Sc₂InAlN₄ (R3̄m) was studied in PBEsol, where its electron band mass equals 0.53 mₑ.
CsRb₂Au₃Bi₂ (R3̄m) was studied in HSE06, where its electron band mass equals 0.31 mₑ.
CuMgZnAlTe₄ (I4̄) was studied in r2SCAN, where its electron band mass equals 0.15 mₑ.
AgScMnCl₆ (P312) was studied in r2SCAN (remark: doubtful), where its electron band mass equals 1.70 mₑ.